Computed values

Task: estimate the r2SCAN result for a S_O-C_Si pair in alpha-quartz SiO2 (P3221, no. 154) (charge 0, C1 symmetry).
Answer: mean C–O distance (defect C to 3 O neighbours) 1.384 Å and total spin moment m_spin 0 Bohr magnetons